triclinic TaSnPtS6 (P1), vanadium substitutional on Ta, site fraction 1/4 by DFT (r2SCAN) => spin polarisation near the Fermi level -1.91 %, net spin moment of the cell 2.079 μB, largest spin moment on one atom 2.092 μB
cubic Fe11Si5 (Pm-3m), Au substitutional on Si (Au_Si) (site 2 of 3), site fraction 1/10 by DFT (r2SCAN) (remark: doubtful: the cells may be in different spin or electronic states, so their differences needn't come from the stated change) => spin polarisation near the Fermi level -40.51 %, net spin moment of the cell 45.77 μB